PET-OMAD-S (machine-learned potential) gives tetragonal Ag₂SrS₂ (No. 139) a G_H of 21.75 GPa, a Young's modulus (Voigt–Reuss–Hill average) of 59.05 GPa, an elastic stiffness coefficient c11 of 111.0 GPa, an elastic stiffness coefficient c12 of 54.43 GPa, an elastic stiffness coefficient c13 of 45.29 GPa and an elastic stiffness coefficient c33 of 110.7 GPa.
hybrid DFT (HSE06) gives cubic Ti₃GeO (No. 221) (remark: doubtful) a G_H of 97.70 GPa, a Young's modulus (Voigt–Reuss–Hill average) of 237.6 GPa, an elastic stiffness coefficient c11 of 300.2 GPa, an elastic stiffness coefficient c12 of 59.17 GPa, an elastic stiffness coefficient c44 of 84.89 GPa and a Voigt-Reuss-Hill Poisson ratio ν_VRH of 0.216.